Simulation summary

1. intermetallic PaCu4Al2 (I4/mmm, no. 139): r2SCAN states at the Fermi level 0.51 per eV per atom
2. intermetallic La2YPt2 (P4/mbm, no. 127): r2SCAN states at the Fermi level 1.06 per eV per atom
3. La2AuGe (lanthanum gold germanide) (P2_1/m, no. 11): r2SCAN states at the Fermi level 0.70 per eV per atom
4. cubic perovskite CsYbF3 (Pm-3m): r2SCAN states at the Fermi level 0.28 per eV per atom
5. intermetallic TiCo4Ga (F-43m, no. 216): r2SCAN states at the Fermi level 1.36 per eV per atom
6. Fe4As3 (C2/m): r2SCAN states at the Fermi level 0.58 per eV per atom
7. BaAuZn2P (barium gold zinc phosphide) (I4mm, no. 107): r2SCAN states at the Fermi level 0.24 per eV per atom
8. MnRhZn (Cm): r2SCAN states at the Fermi level 0.35 per eV per atom
9. intermetallic Y3Sn5Bi2 (Cmmm, no. 65): r2SCAN+rVV10 states at the Fermi level 0.42 per eV per atom
10. Ag2AuZn6 (C2/c): r2SCAN states at the Fermi level 0.25 per eV per atom
11. BiOTeSe2 (P4/nmm, no. 129): r2SCAN states at the Fermi level 0.14 per eV per atom
12. Na2AuSb2 (sodium gold antimonide) (C2/m, no. 12): r2SCAN+rVV10 states at the Fermi level 0.30 per eV per atom